Ir2Cu3 (R-3m, No. 166); MACE-MPA-0 (machine-learned potential); energy of formation 0.07 eV/atom
Mg4ScRh5 (P4/mmm); r2SCAN meta-GGA; energy of formation -0.61 eV/atom
LiYbPb (P-6m2, No. 187); MACE-MPA-0 (machine-learned potential); energy of formation -0.48 eV/atom
AgCd2GaO4 (I-42m); MS-B86bl (remark: doubtful: it includes the strain energy of another functional's geometry); energy of formation -0.95 eV/atom
CuHgSI (Pna21); DFT-LDA (remark: doubtful: it includes the strain energy of another functional's geometry); energy of formation -0.38 eV/atom
double perovskite La2FeCoO6 (R-3, No. 148); DFT (PBEsol); energy of formation -2.47 eV/atom
LiNb3O8 (P21/c, No. 14); SevenNet-0+D3(BJ) (machine-learned potential); energy of formation -2.57 eV/atom
MoMn2Ga (Fm-3m, No. 225); DFT (PBEsol); energy of formation -0.09 eV/atom